Calculated properties

[r2SCAN+rVV10] Cs8TlPb8Br23 in Cm, (011) surface: surface energy = 0.21 J/m2
[r²SCAN] triclinic Cu2ZnSnSeS3 in P1, no. 1: density = 4.90 g/cm³, energy above competing phases = 13 meV/atom, cohesive energy = 3.53 eV/atom
[r²SCAN] Cs2PdSi5Se4S8 in I4/mcm, (110) surface: surface energy = 0.07 J/m2
[r²SCAN] monoclinic SnIrI5(10-2) surface in P21, no. 4: surface energy = 0.03 J/m2